Calculated properties

the aqueous cleavage of the Si-O bond of Si(NH2)(OH)2-OSiH3 (a cluster model of silicon oxynitride) by HO2⁻ (keeping its O-O bond) (3 additional explicit water molecules, 1 M etchant, associative mechanism) was studied in LC-ωPBE-D3(BJ)/SMD//B3LYP-D4 (remark: this method missed its lab check), where its Gibbs free energy of activation ΔG‡ at 25 °C for the greatest climb from the reactants or any previously reached minimum equals 45.4 kJ/mol and its log10 of the per-bond transition state theory rate in s⁻¹ at 25 °C in 1 M etchant equals 4.8.
Within LC-ωPBE-D3(BJ)/SMD//B3LYP-D4, the acid hydrolysis of the Si-O bond in Si(OH)3-OH by aqueous H3O⁺ (2 additional explicit water molecules, 1 M etchant, associative mechanism) (remark: this method missed its lab check; probably too high, as the hydronium must stay beside the bond) is found to have a Gibbs free energy of activation ΔG‡ at 25 °C for the greatest climb from the reactants or any previously reached minimum of 59.3 kJ/mol and a log10 of the per-bond transition state theory rate in s⁻¹ at 25 °C in 1 M etchant of 2.4.